When La2Ni3Ge (R-3m) is calculated with DFT-HSE06 (remark: doubtful: it relaxed to a cell whose proportions differ from the given one's by over 8%), the volume is 17.6 Å³ per atom. When CuSi2P3 (Imm2) (P = 3 GPa) is calculated with DFT-r2SCAN, the lattice constant a is 3.648 Å, the lattice constant b is 10.93 Å, the lattice constant c is 5.217 Å, the density is 3.395 g/cm³, the mean distance to the nearest neighbour is 2.215 Å and the shortest distance from Cu to its first shell of neighbours is 2.236 Å. When RbBeCl3 (Cmc21) (+1.6% uniaxial deformation along [001]) is calculated with DFT-PBEsol, the volume is 27.1 Å³ per atom. When LaZnSi (P63/mmc) is calculated with PET-OMat-S (machine-learned potential), the shear modulus (Hill average) is 54.32 GPa, the Young's modulus (Hill average) is 130.9 GPa, the elastic constant C11 is 156.2 GPa, the elastic constant C12 is 40.20 GPa, the elastic constant C13 is 42.90 GPa and the elastic constant C33 is 109.1 GPa.